The removal of one surface atom as Ag(g) on silver (111) surface, bare before adsorption, with 10.4 × 10¹⁴ F atoms/cm² adsorbed (0.86 nm² surface cell) was studied in RPBE//r2SCAN+rVV10 (remark: not checked against measurements; a rebuilt layer, which a real surface needn't reach; an upper bound), where its lowest-energy removal cost among the sites examined, any ligands taken off the surface equals 1.97 eV.
The removal of one surface atom as HfF4(g) on fluorinated m-HfO$_{2}$(001), 7.6 bridging F nm⁻², after an uptake of 3.8 HF nm⁻² (1.05 nm² surface cell) was studied in HSE06//r2SCAN+rVV10 (remark: not checked against measurements; an upper bound; the starting surface has a lower form), where its lowest-energy removal cost among the sites examined, any ligands taken off the surface equals 4.41 eV.
Within rev-vdW-DF2//r2SCAN+rVV10, the removal of one surface atom as NH3(g) on GaN(10-10), with one NH2 on each top Ga and one H on each top N, after adsorbing 2.0 HF per nm² (0.99 nm² cell) (remark: not checked against measurements; an upper bound) is found to have a lowest-energy removal cost among the sites examined, any ligands taken off the surface of 0.49 eV.
Within r2SCAN+rVV10, the removal of one surface atom as CH4(g) on initially bare 4H-SiC(11-20), after adsorbing 29.8 H per nm² (1.07 nm² cell) (remark: not checked against measurements; a rebuilt layer, which a real surface needn't reach; an upper bound) is found to have a lowest-energy removal cost among the sites examined, any ligands taken off the surface of 2.31 eV.